- barium lanthanum titanium oxide (Ba3LaTi4O12) (Im-3m), double counting: following, bands: r2scan, kelvin: 600, wavelength: 5000: r2SCAN+DMFT at 600 K with no U on the anions, paramagnetic DMFT energy of the lowest plasmon for the most conductive or the average polarisation 1.01 eV
- Sr5Ru2O9 (I4/mmm), double counting: following, bands: r2scan, kelvin: 600, wavelength: 633: r2SCAN+DMFT at 600 K with no U on the anions, paramagnetic DMFT energy of the lowest plasmon for the most conductive or the average polarisation 1.56 eV
- In2 Ni3 O8 Sb1 (R-3m), double counting: following, bands: r2scan, kelvin: 600, wavelength: 5000: r2SCAN+DMFT at 600 K with no U on the anions, paramagnetic DMFT energy of the lowest plasmon for the most conductive or the average polarisation 1.48 eV
- scandium niobium nitride (Sc2NbN3) (I4/mmm), double counting: following, bands: r2scan, kelvin: 600, wavelength: 633: r2SCAN+DMFT at 600 K with no U on the anions, paramagnetic DMFT energy of the lowest plasmon for the most conductive or the average polarisation 2.26 eV